We ran RPBE on a single Mo adatom on Co(0001) under 3% of biaxial tension (remark: functionals disagree on its spin) and found that its shortest adatom–Co bond length at the global-minimum site is 2.23 angstrom, its height above the topmost atom of the clean surface at the most stable adsorption site is 1.55 angstrom, its net Bader charge at the lowest-energy adsorption site is 0.35 e, its adatom local spin magnetic moment, magnitude, by Hirshfeld analysis at the energetically most favourable site is 1.03 Bohr magnetons and its ΔE(hcp − fcc) is -0.315 eV.